Simulation summary

Compound & Space group & Case & Method & Remark & Result \\
\hline
3C-SiC & F-43m & Au on Si's site, 3C polytype, charge +2, spin 1/2, about C3v symmetry, nucleus: C with 3 Si at 1.88 Å and 1 Au at 2.10 Å, with the most spin & r²SCAN on HSE06 geometries & in a test radical the isotropic part was over 25% off the all-electron value & isotropic ¹³C hyperfine coupling constant 58.6 MHz; b(¹³C) (where A∥ = a + 2b) 35.3 MHz \\
cubic C & Fd-3m & In substitutional, charge 0, spin 1/2, about C3v symmetry, nucleus: C with 4 C at 1.49 to 1.56 Å, 1.49 Å from the atom with the most spin, mean of 3 alike & DD-PBE0 on HSE06 geometries & - & isotropic ¹³C hyperfine coupling constant -15.7 MHz; b(¹³C) (where A∥ = a + 2b) 2.36 MHz; spin density integrated over the atom's Voronoi cell 0.008 electrons \\